Computed values

Formula, System, Theory, Remark, Result
amorphous indium zinc oxide with an atomic In:Zn ratio of 5:1, "In atom (bonded to 4 O and 1 H; to 5 O without the defect; 2.20 Å from the defect) at an O vacancy holding one H (charge +1; as H on metal; the missing O was bonded to 3 In; nearest metals In at 2.1 Å, In at 2.3 Å, In at 2.4 Å, Zn at 3.1 Å and In at 3.8 Å)", HSE06 on r2SCAN geometries, "such values missed their lab check, which had only other elements; a learned potential made the glass; the sign means little, as η is near 1", QCC C_Q for In-115 282 MHz
"In-Ga-Zn oxide (amorphous, 4:1:1 metal atomic ratio)", "In atom (bonded to 5 O at 2.06 to 2.30 Å), defect-free, quenched sample 6", r2SCAN with semicore states, "such values missed their lab check, which had only other elements; a learned potential made the glass", QCC C_Q for In-115 -309 MHz
amorphous indium zinc oxide with an atomic In:Zn ratio of 1:3, "In atom (bonded to 6 O; 3.18 Å from the defect) at an O vacancy with one H 3.9 Å away (charge -1; as H on metal; the missing O was bonded to 1 In and 3 Zn; the metals nearest to the vacant site are Zn at 1.5 Å, Zn at 1.7 Å, Zn at 1.8 Å, Zn at 2.6 Å and Zn at 2.9 Å)", r²SCAN, "such values missed their lab check, which had only other elements; a learned potential made the glass; metals trap two of the electrons, and in HSE06 such forms are almost never as stable as charge +1", QCC C_Q for In-115 -119 MHz; asymmetry parameter η of the electric field gradient tensor 0.77
amorphous indium gallium oxide with an atomic In:Ga ratio of 3:1, "In atom (bonded to 5 O and 1 H; to 6 O without the defect; 2.34 Å from the defect) at an O vacancy holding one H (charge -1; as H on metal; the missing O was bonded to 4 In; nearest metals In at 2.0 Å, In at 2.3 Å, In at 2.3 Å, In at 2.3 Å and In at 3.6 Å)", HSE06 on r2SCAN geometries, "such values missed their lab check, which had only other elements; a learned potential made the glass; it may ionize in a larger cell; metals trap two of the electrons, and in HSE06 such forms are almost never as stable as charge +1", QCC C_Q for In-115 209 MHz
"In-Ga-Zn oxide (amorphous, 2:1:3 metal atomic ratio)", "In atom (bonded to 6 O; 3.63 Å from the defect) at two interstitial H from a split H2 (charge 0; as one H on metal and a hydroxyl; the metals nearest to either H are Zn at 1.7 Å, Zn at 1.8 Å, Zn at 2.2 Å, In at 2.6 Å and In at 2.8 Å)", HSE06 on r2SCAN geometries, "such values missed their lab check, which had only other elements; a learned potential made the glass", QCC C_Q for In-115 99 MHz
amorphous In-Zn oxide (In:Zn = 1:2), "In atom (bonded to 6 O; 3.89 Å from the defect) at interstitial H (charge -1; as H on metal; nearest metals Zn at 1.6 Å, Zn at 1.7 Å, Zn at 3.2 Å, Zn at 3.2 Å and Zn at 3.2 Å)", HSE06 on r2SCAN geometries, "such values missed their lab check, which had only other elements; a learned potential made the glass; usually not the lowest form at this charge", QCC C_Q for In-115 180 MHz
"In-Ga-Zn oxide (amorphous, 3:2:1 metal atomic ratio)", "In atom (bonded to 6 O; 3.65 Å from the defect) at interstitial H (charge -1; as a hydroxyl; nearest metals Ga at 2.4 Å, In at 2.8 Å, Zn at 2.9 Å, Zn at 3.0 Å and Ga at 3.6 Å)", HSE06 on r2SCAN geometries, "such values missed their lab check, which had only other elements; a learned potential made the glass; it may ionize in a larger cell; metals trap two of the electrons, and in HSE06 such forms are almost never as stable as charge +1; includes a lasting rearrangement of the glass", QCC C_Q for In-115 -144 MHz
amorphous In-Ga-Zn oxide (In:Ga:Zn = 1:4:1), "In atom (bonded to 4 O; 3.34 Å from the defect) at an O vacancy (charge 0; the missing O was bonded to 3 Ga; nearest metals Ga at 2.2 Å, Ga at 2.3 Å, Ga at 2.3 Å, Zn at 2.8 Å and Ga at 3.1 Å)", LAK on r2SCAN geometries, "such values missed their lab check, which had only other elements; a learned potential made the glass; includes a lasting rearrangement of the glass", QCC C_Q for In-115 -134 MHz
"In-Ga-Zn oxide (amorphous, 1:3:2 metal atomic ratio)", "In atom (bonded to 6 O; 3.62 Å from the defect) at an O vacancy holding one H (charge -1; as H on metal; the missing O was bonded to 2 Ga and 1 Zn; nearest metals Ga at 1.6 Å, Zn at 1.7 Å, Ga at 1.9 Å, Ga at 2.9 Å and Zn at 3.4 Å)", HSE06 on r2SCAN geometries, "such values missed their lab check, which had only other elements; a learned potential made the glass; it may ionize in a larger cell; metals trap two of the electrons, and in HSE06 such forms are almost never as stable as charge +1", QCC C_Q for In-115 130 MHz
"In-Ga-Zn oxide (amorphous, 10:1:1 metal atomic ratio)", "In atom (bonded to 4 O and 1 H; to 5 O without the defect; 2.02 Å from the defect) at an O vacancy holding one H (charge +1; as H on metal; the missing O was bonded to 4 In; nearest metals In at 2.1 Å, In at 2.1 Å, In at 2.5 Å, In at 2.9 Å and Zn at 3.7 Å)", HSE06 on r2SCAN geometries, "such values missed their lab check, which had only other elements; a learned potential made the glass", QCC C_Q for In-115 419 MHz
amorphous In-Ga oxide (In:Ga = 2:1), "In atom (bonded to 5 O; 3.58 Å from the defect) at an O vacancy holding two H (charge +2; as one H on metal and a hydroxyl; the missing O was bonded to 4 In; nearest metals In at 2.1 Å, In at 2.2 Å, In at 2.5 Å, In at 2.6 Å and Ga at 3.6 Å)", LAK on r2SCAN geometries, "such values missed their lab check, which had only other elements; a learned potential made the glass", QCC C_Q for In-115 181 MHz
low-density non-crystalline InGaZnO4 (mass density 4.75 g/cm³), "In atom (bonded to 5 O; 3.67 Å from the defect) at an O vacancy with one H 4.1 Å away (charge +1; as H on metal; the missing O was bonded to 2 Ga and 1 Zn; the metals nearest to the vacant site are Zn at 2.0 Å, Ga at 2.5 Å, Ga at 3.3 Å, In at 3.6 Å and In at 3.7 Å)", r²SCAN, "such values missed their lab check, which had only other elements; a learned potential made the glass; includes a lasting rearrangement of the glass", QCC C_Q for In-115 308 MHz; asymmetry parameter η of the electric field gradient tensor 0.39
"In-Ga-Zn oxide (amorphous, 5:1:3 metal atomic ratio)", "In atom (bonded to 5 O; 3.33 Å from the defect) at an O vacancy holding one H (charge +1; as H on metal; the missing O was bonded to 2 In and 2 Zn; nearest metals In at 1.9 Å, Zn at 2.0 Å, Zn at 2.4 Å, In at 2.6 Å and Ga at 3.5 Å)", HSE06 on r2SCAN geometries, "such values missed their lab check, which had only other elements; a learned potential made the glass", QCC C_Q for In-115 -175 MHz
amorphous In-Ga-Zn oxide (In:Ga:Zn = 3:1:1), "In atom (bonded to 5 O; 3.82 Å from the defect) at an O vacancy (charge +2; the missing O was bonded to 2 In and 2 Zn; nearest metals Zn at 2.1 Å, In at 2.2 Å, In at 2.4 Å, Zn at 3.1 Å and In at 3.8 Å)", HSE06 on r2SCAN geometries, "such values missed their lab check, which had only other elements; a learned potential made the glass", QCC C_Q for In-115 268 MHz
amorphous In-Ga-Zn oxide (In:Ga:Zn = 2:1:2), "In atom (bonded to 4 O; to 5 O without the defect; 2.30 Å from the defect) at an O vacancy (charge +2; the missing O was bonded to 2 In and 1 Zn; nearest metals In at 2.2 Å, In at 2.3 Å, Zn at 2.5 Å, Zn at 2.9 Å and Ga at 3.5 Å)", LAK on r2SCAN geometries, "such values missed their lab check, which had only other elements; a learned potential made the glass", QCC C_Q for In-115 246 MHz
amorphous indium zinc oxide with an atomic In:Zn ratio of 2:1, "In atom (bonded to 6 O; 3.00 Å from the defect) at an O vacancy with one H 3.1 Å away (charge -1; as H on metal; the missing O was bonded to 3 In; the metals nearest to the vacant site are In at 1.5 Å, In at 2.1 Å, In at 2.4 Å, Zn at 2.4 Å and In at 3.6 Å)", LAK on r2SCAN geometries, "such values missed their lab check, which had only other elements; a learned potential made the glass; it may ionize in a larger cell; metals trap two of the electrons, and in HSE06 such forms are almost never as stable as charge +1; includes a lasting rearrangement of the glass", QCC C_Q for In-115 -205 MHz
"In-Ga-Zn oxide (amorphous, 1:2:1 metal atomic ratio)", "In atom (bonded to 6 O at 2.12 to 2.28 Å), defect-free, quenched sample 7", LAK on r2SCAN geometries, "such values missed their lab check, which had only other elements; a learned potential made the glass", QCC C_Q for In-115 138 MHz
"In-Ga-Zn oxide (amorphous, 2:1:1 metal atomic ratio)", "In atom (with a share of the trapped electrons; neighbours O at 2.08, 2.15 and 2.18 Å; nearest metal In at 2.85 Å; 2.3 Å from the defect) at an O vacancy holding one H (charge -1; as H on metal; the missing O was bonded to 1 In and 2 Ga; nearest metals Ga at 1.9 Å, Ga at 2.0 Å, In at 2.3 Å, In at 3.0 Å and Zn at 3.5 Å)", r²SCAN, "such values missed their lab check, which had only other elements; a learned potential made the glass; it may ionize in a larger cell; metals trap two of the electrons, and in HSE06 such forms are almost never as stable as charge +1; the sign means little, as η is near 1", QCC C_Q for In-115 -152 MHz; asymmetry parameter η of the electric field gradient tensor 0.97
amorphous indium gallium oxide with an atomic In:Ga ratio of 1:1, "In atom (bonded to 6 O at 2.03 to 2.60 Å), defect-free, quenched sample 5", LAK on r2SCAN geometries, "such values missed their lab check, which had only other elements; a learned potential made the glass", QCC C_Q for In-115 273 MHz
amorphous In-Ga-Zn oxide (In:Ga:Zn = 3:1:2), "In atom (bonded to 5 O; 3.25 Å from the defect) at an O vacancy holding one H (charge +1; as H on metal; the missing O was bonded to 1 In and 2 Zn; nearest metals Zn at 1.9 Å, Zn at 2.0 Å, In at 2.1 Å, In at 3.3 Å and Ga at 3.4 Å)", r²SCAN, "such values missed their lab check, which had only other elements; a learned potential made the glass", QCC C_Q for In-115 -185 MHz; asymmetry parameter η of the electric field gradient tensor 0.38
amorphous indium zinc oxide with an atomic In:Zn ratio of 1:1, "In atom (with a share of the trapped electrons; neighbours O at 2.23, 2.27, 2.29 and 2.31 Å; nearest metal Zn at 2.93 Å; 1.93 Å from the defect) at an O vacancy with one H 2.3 Å away (charge -1; as H on metal; the missing O was bonded to 1 In and 3 Zn; the metals nearest to the vacant site are In at 1.9 Å, Zn at 2.0 Å, Zn at 2.2 Å, Zn at 2.2 Å and In at 3.0 Å)", LAK on r2SCAN geometries, "such values missed their lab check, which had only other elements; a learned potential made the glass; it may ionize in a larger cell; metals trap two of the electrons, and in HSE06 such forms are almost never as stable as charge +1", QCC C_Q for In-115 -175 MHz; asymmetry parameter η of the electric field gradient tensor 0.28
"In-Ga-Zn oxide (amorphous, 5:1:6 metal atomic ratio)", "In atom (bonded to 5 O; 3.17 Å from the defect) at an O vacancy holding two H (charge +2; as one H on metal and a hydroxyl; the missing O was bonded to 1 In and 2 Zn; nearest metals Zn at 1.9 Å, Zn at 2.0 Å, In at 2.2 Å, Zn at 2.7 Å and Zn at 3.1 Å)", HSE06 on r2SCAN geometries, "such values missed their lab check, which had only other elements; a learned potential made the glass; the sign means little, as η is near 1", QCC C_Q for In-115 263 MHz
amorphous In-Ga-Zn oxide (In:Ga:Zn = 2:3:1), "In atom (bonded to 6 O; 3.89 Å from the defect) at an O vacancy with one H 2.9 Å away (charge -1; as H on metal; the missing O was bonded to 1 In and 2 Ga; the metals nearest to the vacant site are Ga at 1.4 Å, Ga at 1.6 Å, In at 2.2 Å, Ga at 2.8 Å and Ga at 3.5 Å)", r²SCAN, "such values missed their lab check, which had only other elements; a learned potential made the glass; metals trap two of the electrons, and in HSE06 such forms are almost never as stable as charge +1; the sign means little, as η is near 1", QCC C_Q for In-115 171 MHz; asymmetry parameter η of the electric field gradient tensor 0.94
amorphous In2O3, "In atom (bonded to 5 O; 3.40 Å from the defect) at interstitial H (charge -1; as a hydroxyl; nearest metals In at 2.5 Å, In at 2.6 Å, In at 2.8 Å, In at 2.8 Å and In at 3.0 Å)", HSE06 on r2SCAN geometries, "such values missed their lab check, which had only other elements; a learned potential made the glass; it may ionize in a larger cell; metals trap two of the electrons, and in HSE06 such forms are almost never as stable as charge +1; includes a lasting rearrangement of the glass", QCC C_Q for In-115 152 MHz